monoclinic AgCrP2S6 (silver chromium thiophosphate) (P2/c) by DFT (LDA) (remark: not the ground state; doubtful: it includes the strain energy of another functional's geometry) -> formation energy -0.4 eV atom⁻¹
monoclinic Ta2Zr2C3 (C2/m) by DFT (PBEsol) -> formation energy -0.8 eV atom⁻¹
plattnerite (lead(IV) oxide) by DFT (LDA) (remark: doubtful: it includes the strain energy of another functional's geometry) -> formation energy -1.2 eV atom⁻¹ [experimental value: formation enthalpy -276.6 kJ/mol, or -0.9556 eV/atom (tetragonal, 293 K)]
PtPdNi6Si4 (Pm) by hybrid DFT (HSE06) (remark: doubtful: it includes the strain energy of another functional's geometry) -> formation energy -0.6 eV atom⁻¹